Computed values

- In₃GaTeSe₃ (space group Cm), uniaxially strained by +1% along [001]: PBE+D3(BJ) strain energy E_s 0.426 meV per atom, applied uniaxial stress (σ > 0 for tension) 0.543 GPa